{"compound": "BeHgMgS3", "space_group": "No. 44", "method": "PBEsol+D3", "hole effective mass (harmonic mean over directions) [m0]": 0.444}
{"compound": "AgNaTe", "space_group": "No. 194", "method": "DFT (r2SCAN)", "hole effective mass (harmonic mean over directions) [m0]": 0.161}
{"compound": "BiSbNb2O8", "space_group": "No. 8", "method": "MGGAC", "remark": "doubtful", "hole effective mass (harmonic mean over directions) [m0]": 2.606}
{"compound": "TiPdPb", "space_group": "F-43m", "method": "GLLB-SC", "hole effective mass (harmonic mean over directions) [m0]": 0.856}
{"compound": "Zn2Mg2STe3", "space_group": "No. 25", "method": "r2SCAN+D4+SOC", "remark": "doubtful", "hole effective mass (harmonic mean over directions) [m0]": 0.349}
{"compound": "In5Al2As7", "space_group": "R3m", "method": "DFT (r2SCAN)", "hole effective mass (harmonic mean over directions) [m0]": 0.110}
{"compound": "Fe2KIO6", "space_group": "No. 146", "method": "HISS", "remark": "doubtful", "hole effective mass (harmonic mean over directions) [m0]": 1.828}
{"compound": "ZrHfBa2Si2O10", "space_group": "No. 2", "method": "DFT (r2SCAN)", "remark": "doubtful", "hole effective mass (harmonic mean over directions) [m0]": 2.419}
{"compound": "In5Al3P8", "space_group": "Cm", "method": "DFT (PBEsol)", "hole effective mass (harmonic mean over directions) [m0]": 0.239, "Hill shear modulus [GPa]": 36.54, "VRH Young's modulus [GPa]": 94.05, "ν_H": 0.287, "Vickers hardness (empirical model) [GPa]": 5.517}
{"compound": "Al2CdO4", "space_group": "No. 62", "method": "r2SCAN+D3(BJ)", "remark": "doubtful", "hole effective mass (harmonic mean over directions) [m0]": 3.174}
{"compound": "Mo3WO12", "space_group": "Cm", "method": "DFT (r2SCAN)", "remark": "doubtful", "hole effective mass (harmonic mean over directions) [m0]": 1.741}
{"compound": "Nb2TiBaO8", "space_group": "No. 164", "method": "DFT (PBEsol)", "remark": "doubtful", "hole effective mass (harmonic mean over directions) [m0]": 3.632}